Simulation summary

CrRh5 (C2/m) | r²SCAN | density: 11.46 g/cm³ | energy above competing phases: 26 meV/atom | cohesive energy: 5.19 eV/atom | states at Fermi level: 1.08 per eV per atom
Ag3NSeO3 (R3c) | r²SCAN+rVV10 | density: 6.64 g/cm³ | energy above competing phases: 331 meV/atom | cohesive energy: 3.31 eV/atom
Zn16AsO15 (Cm) | B3LYP | density: 5.51 g/cm³ | energy above competing phases: 82 meV/atom
Sc3Cu4Ge4 (Immm) | r²SCAN | density: 6.52 g/cm³ | energy above competing phases: -35 meV/atom | cohesive energy: 4.54 eV/atom | states at Fermi level: 0.20 per eV per atom
LiHgAsO4 (Cmcm) | r²SCAN | density: 6.60 g/cm³ | energy above competing phases: 49 meV/atom | cohesive energy: 3.66 eV/atom
BaCr(PO4)2 (C2/m) | r²SCAN+U | density: 3.97 g/cm³ | energy above competing phases: 7 meV/atom
Ta3O2 (Aem2) | r²SCAN | density: 13.44 g/cm³ | energy above competing phases: 84 meV/atom | cohesive energy: 7.53 eV/atom | states at Fermi level: 0.05 per eV per atom
tetragonal tungsten bronze Ba3Ta5O15 | r²SCAN | density: 8.13 g/cm³ | energy above competing phases: -4 meV/atom | cohesive energy: 7.11 eV/atom | states at Fermi level: 0.10 per eV per atom
Fe4CoAl2 (R3m) | r²SCAN | density: 6.69 g/cm³ | energy above competing phases: 57 meV/atom | cohesive energy: 4.58 eV/atom | states at Fermi level: 0.73 per eV per atom
Ca2CrWO6 (P21/c) | r²SCAN+U | density: 6.02 g/cm³ | energy above competing phases: 24 meV/atom
Zn2SiSe4 (I-4) | r²SCAN | density: 4.83 g/cm³ | energy above competing phases: 25 meV/atom | cohesive energy: 3.22 eV/atom
YSc3O6 (Ia-3) | r²SCAN | density: 4.21 g/cm³ | energy above competing phases: 32 meV/atom | cohesive energy: 7.14 eV/atom
Sc5Se4S (R-3m) | r²SCAN+rVV10 | density: 4.85 g/cm³ | energy above competing phases: 45 meV/atom | cohesive energy: 5.39 eV/atom | states at Fermi level: 0.61 per eV per atom
NdAu2Ge2 (I4/mmm) | r²SCAN | density: 11.14 g/cm³ | energy above competing phases: 10 meV/atom | states at Fermi level: 0.25 per eV per atom
magnesium sulfate (MgSO4) (Pnma) | r²SCAN | density: 2.95 g/cm³ | energy above competing phases: 5 meV/atom | cohesive energy: 4.76 eV/atom; vs experiment: MgSO4 (orthorhombic): density = 2.908 g/cm³ (calculated crystallographic density); MgSO4 (phase not stated): cohesive energy = 4.668 eV per atom (from formation enthalpy)
WNi6Zn (P4/mmm) | r²SCAN | density: 11.08 g/cm³ | energy above competing phases: -20 meV/atom | cohesive energy: 4.80 eV/atom | states at Fermi level: 0.14 per eV per atom